Calculated properties

Sb4TeSe5 [P21/m] was studied in r²SCAN+rVV10, where its volume equals 28.8 Å³ per atom.